Calculated properties

We ran r²SCAN+rVV10 on one Xe atom in hydrogenated amorphous silicon carbonitride (SiCN:H) with 39% H (modelled as Si36N22C28H54) (at one cell's bottleneck, centred 2.03 Å from the nearest atom of the undisturbed glass, closest contact Xe to H 2.32 Å) (remark: not checked against measurements; the glass is a bond-switching model) and found that its barrier to permeation (highest point of the easiest path through the glass, relative to the free gas) is 1.52 eV, its barrier to diffusion (highest point of the easiest path through the glass, relative to the lowest site) is 1.31 eV and its zero-point correction to the barrier to permeation is 0.01 eV.
We ran r²SCAN+rVV10 on one CH4 molecule in organosilicate glass (SiCOH) in porous form (methyl:Si = 2:3, cell formula Si27C18O45H54) (at the bottleneck of one simulation cell, centered 2.66 Å from the nearest atom of the unperturbed glass, shortest guest–host contact H···H 2.25 Å) (remark: not checked against measurements; the glass is a bond-switching model; one of the path's saddles is unconfirmed, so the barrier may be too low) and found that its barrier to permeation (highest point of the easiest path through the glass, relative to the free gas) is -0.14 eV, its barrier to diffusion (highest point of the easiest path through the glass, relative to the lowest site) is 0.13 eV and its zero-point correction to the barrier to permeation is 0.03 eV.
We ran r²SCAN+rVV10 on one He atom in low-density amorphous SiO2 (bottleneck of one cell, ring = 9 Si + 9 O, d(bottleneck center–nearest atom) = 2.69 Å in the unperturbed host, guest–host d_min = 2.71 Å for He···O) (remark: not checked against measurements; the glass is a bond-switching model) and found that its barrier to permeation (highest point of the easiest path through the glass, relative to the free gas) is 0.00 eV, its barrier to diffusion (highest point of the easiest path through the glass, relative to the lowest site) is 0.04 eV and its zero-point correction to the barrier to permeation is 0.02 eV.
When one NH3 molecule in OSG (SiCOH) with a Si-CH2-Si to Si-O-Si ratio of 1:3 (Si32C16O48H32 cell) (bottleneck of a single cell, ring of 8 Si + 3 C + 5 O, center 2.3 Å from nearest unperturbed host atom, min. contact H–H 1.88 Å) is calculated with r²SCAN on r²SCAN+rVV10 geometries (remark: not checked against measurements; the glass is a bond-switching model), the barrier to permeation (highest point of the easiest path through the glass, relative to the free gas) is 0.35 eV and the barrier to diffusion (highest point of the easiest path through the glass, relative to the lowest site) is 0.62 eV.
When one H2 molecule in amorphous SiO2 with one OH group to six Si (modelled as Si36O75H6) (at one cell's bottleneck, in a ring of 12 Si and 12 O atoms, centred 2.43 Å from the nearest atom of the undisturbed glass, closest contact H to O 2.40 Å) is calculated with r²SCAN on r²SCAN+rVV10 geometries (remark: not checked against measurements; the glass is a bond-switching model), the barrier to permeation (highest point of the easiest path through the glass, relative to the free gas) is 0.15 eV and the barrier to diffusion (highest point of the easiest path through the glass, relative to the lowest site) is 0.20 eV.
When one He atom in amorphous hydrogenated silicon carbonitride (a-SiCN:H) containing 21 at.% hydrogen (Si46N32C26H28 model) (site: bottleneck of one cell, ring atoms: 9 Si, 5 C, 4 N, center to nearest atom of undisturbed glass: 1.21 Å, closest contact: He–H 1.74 Å) is calculated with rev-vdW-DF2 on r²SCAN+rVV10 geometries (remark: not checked against measurements; the glass is a bond-switching model; bonds of the glass change), the barrier to permeation (highest point of the easiest path through the glass, relative to the free gas) is 1.28 eV and the barrier to diffusion (highest point of the easiest path through the glass, relative to the lowest site) is 1.29 eV.
We ran PBE0-D3(BJ) on r²SCAN+rVV10 geometries on one NO molecule in a-SiOC (9 at.% C, H-free, Si42C10O64 supercell) (bottleneck geometry for a single cell: centre to nearest atom of the empty glass 2.35 Å, ring composition 10 Si, 1 C and 9 O, shortest guest–glass separation N···O 2.46 Å) (remark: not checked against measurements; the glass is a bond-switching model; the search can miss sites where the gas takes an electron or reacts) and found that its barrier to permeation (highest point of the easiest path through the glass, relative to the free gas) is 0.37 eV and its barrier to diffusion (highest point of the easiest path through the glass, relative to the lowest site) is 0.67 eV.
When one H2O molecule in BPSG (Si28B6P4O75 model, Si:B:P = 14:3:2) (one cell's bottleneck, 5 Si/1 B/1 P/7 O ring, center 2.12 Å from nearest pristine-glass atom, min. contact 1.91 Å (H–O)) is calculated with r²SCAN on r²SCAN+rVV10 geometries (remark: not checked against measurements; the glass is a bond-switching model; a lower path may be missing), the barrier to permeation (highest point of the easiest path through the glass, relative to the free gas) is 0.20 eV and the barrier to diffusion (highest point of the easiest path through the glass, relative to the lowest site) is 0.70 eV.
When one He atom in hydrogenated amorphous carbon (a-C:H) with 36% H (modelled as C96H54) (at one cell's bottleneck, in a ring of 26 C atoms, centred 1.47 Å from the nearest atom of the undisturbed glass, closest contact He to H 1.81 Å) is calculated with PBE0-D3(BJ) on r²SCAN+rVV10 geometries (remark: not checked against measurements; the glass is a bond-switching model), the barrier to permeation (highest point of the easiest path through the glass, relative to the free gas) is 0.51 eV and the barrier to diffusion (highest point of the easiest path through the glass, relative to the lowest site) is 0.55 eV.
We ran rev-vdW-DF2 on r²SCAN+rVV10 geometries on one N2 molecule in PSG with a cation fraction P/(P + Si) of 1/9 (model Si32P4O74) (bottleneck geometry for a single cell: centre to nearest atom of the empty glass 2.15 Å, ring composition 9 Si, 1 P and 10 O, shortest guest–glass separation N···O 2.56 Å) (remark: not checked against measurements; the glass is a bond-switching model) and found that its barrier to permeation (highest point of the easiest path through the glass, relative to the free gas) is 0.98 eV and its barrier to diffusion (highest point of the easiest path through the glass, relative to the lowest site) is 1.09 eV.
We ran rev-vdW-DF2 on r²SCAN+rVV10 geometries on one Ne atom in Si4O5N2 in the amorphous state (bottleneck geometry for a single cell: centre to nearest atom of the empty glass 2.17 Å, ring composition 7 Si, 3 N and 4 O, shortest guest–glass separation Ne···O 2.34 Å) (remark: not checked against measurements; a learned potential made the glass; the top is approximate, as no saddle converged) and found that its barrier to permeation (highest point of the easiest path through the glass, relative to the free gas) is 0.90 eV and its barrier to diffusion (highest point of the easiest path through the glass, relative to the lowest site) is 0.96 eV.
We ran PBE0-D3(BJ) on r²SCAN+rVV10 geometries on one Xe atom in organosilicate glass (SiCOH) with one methyl group to each Si (modelled as Si22C22O33H66) (remark: not checked against measurements; the glass is a bond-switching model; in some cells what the saddle joins is unconfirmed, or the barrier is only a lower bound for its path, or one of the path's saddles is unconfirmed, so the barrier may be too low, or a lower path may be missing, or the top is approximate, as no saddle converged) and found that its barrier to permeation (highest point of the easiest path through the glass, relative to the free gas, median over 5 cells) is 0.43 eV and its barrier to diffusion (highest point of the easiest path through the glass, relative to the lowest site, median over 5 cells) is 0.59 eV.
When one Kr atom in organosilica glass (SiCOH) with Si:CH3 = 3:1 (model composition Si30C10O55H30) (single-cell bottleneck, center-to-nearest-atom distance 1.23 Å in the pristine glass, closest approach 2.73 Å between Kr and H) is calculated with rev-vdW-DF2 on r²SCAN+rVV10 geometries (remark: not checked against measurements; the glass is a bond-switching model), the barrier to permeation (highest point of the easiest path through the glass, relative to the free gas) is 0.72 eV and the barrier to diffusion (highest point of the easiest path through the glass, relative to the lowest site) is 1.01 eV.
We ran PBE0-D3(BJ) on r²SCAN+rVV10 geometries on one CO molecule in a-SiN:H with 20 at.% H (Si44N62H26 model) (bottleneck of one cell, ring atoms: 9 Si and 9 N, center to nearest atom of unperturbed glass: 1.26 Å, shortest contact: 2.07 Å for O–H) (remark: not checked against measurements; the glass is a bond-switching model; for the intact gas, which may also react with the glass) and found that its barrier to permeation (highest point of the easiest path through the glass, relative to the free gas) is 1.75 eV and its barrier to diffusion (highest point of the easiest path through the glass, relative to the lowest site) is 1.83 eV.
We ran rev-vdW-DF2 on r²SCAN+rVV10 geometries on one Xe atom in FSG dielectric (SiOF) with [F] = 7 at.% (Si36F8O68) (bottleneck of one cell, ring = 11 Si + 11 O, d(bottleneck center–nearest atom) = 2.09 Å in the unperturbed host, guest–host d_min = 2.99 Å for Xe···O) (remark: not checked against measurements; the glass is a bond-switching model) and found that its barrier to permeation (highest point of the easiest path through the glass, relative to the free gas) is 1.49 eV and its barrier to diffusion (highest point of the easiest path through the glass, relative to the lowest site) is 1.66 eV.
When one H2O molecule in a-Si:H with C_H = 10 at.% (simulation cell: H12Si108) (within the 10-membered silicon ring at a single cell's bottleneck, centred 1.96 Å from the nearest atom of the undeformed glass, tightest contact 1.94 Å between O and Si) is calculated with PBE0-D3(BJ) on r²SCAN+rVV10 geometries (remark: not checked against measurements; a learned potential made the glass; bonds of the glass change; for the intact gas, which may also react with the glass; the gas is partly an ion, which semilocal DFT favours; a lower path may be missing), the barrier to permeation (highest point of the easiest path through the glass, relative to the free gas) is 2.55 eV and the barrier to diffusion (highest point of the easiest path through the glass, relative to the lowest site) is 2.99 eV.
When one Kr atom in amorphous SiC:H with a hydrogen content of 42 at.% (simulation cell Si40C44H60) (single-cell bottleneck, center-to-nearest-atom distance 1.53 Å in the pristine glass, closest approach 2.46 Å between Kr and H) is calculated with r²SCAN+rVV10 (remark: not checked against measurements; the glass is a bond-switching model), the barrier to permeation (highest point of the easiest path through the glass, relative to the free gas) is 1.66 eV, the barrier to diffusion (highest point of the easiest path through the glass, relative to the lowest site) is 1.74 eV and the zero-point correction to the barrier to permeation is 0.02 eV.
When one HF molecule in non-crystalline sp² BN (bottleneck of one cell, ring = 9 B + 9 N, d(bottleneck center–nearest atom) = 2.15 Å in the unperturbed host, guest–host d_min = 1.45 Å for H···N) is calculated with rev-vdW-DF2 on r²SCAN+rVV10 geometries (remark: not checked against measurements; the glass is a bond-switching model; for the intact gas, which may also react with the glass), the barrier to permeation (highest point of the easiest path through the glass, relative to the free gas) is 0.17 eV and the barrier to diffusion (highest point of the easiest path through the glass, relative to the lowest site) is 0.73 eV.
When one N2 molecule in Al2SiO5 in the amorphous state (bottleneck geometry for a single cell: centre to nearest atom of the empty glass 1.95 Å, ring composition 3 Al, 3 Si and 6 O, shortest guest–glass separation N···O 2.25 Å) is calculated with r²SCAN on r²SCAN+rVV10 geometries (remark: not checked against measurements; a learned potential made the glass; bonds of the glass change; the top is approximate, as no saddle converged), the barrier to permeation (highest point of the easiest path through the glass, relative to the free gas) is 3.21 eV.
We ran PBE0-D3(BJ) on r²SCAN+rVV10 geometries on one NO molecule in amorphous SiOCN with 11% H (modelled as Si40O40N18C10H14) (at one cell's bottleneck, in a ring of 10 Si, 2 C, 2 N and 6 O atoms, centred 2.16 Å from the nearest atom of the undisturbed glass, closest contact N to O 2.30 Å) (remark: not checked against measurements; the glass is a bond-switching model; the search can miss sites where the gas takes an electron or reacts) and found that its barrier to permeation (highest point of the easiest path through the glass, relative to the free gas) is 0.53 eV and its barrier to diffusion (highest point of the easiest path through the glass, relative to the lowest site) is 0.86 eV.